First-principles data

Within DFT-r2SCAN, Ir diffusing interstitially in hexagonal ZrB₂ (zirconium boride) (P6/mmm) is found to have a μ(Ir) in the lowest-energy state of 0 μB, a relaxation volume Ω_rel of the lowest-energy state of 29.6 Å³, a d_min(Ir-B) in the lowest-energy configuration of 2.05 Å and a d_min(Ir-Zr) in the lowest-energy configuration of 2.65 Å.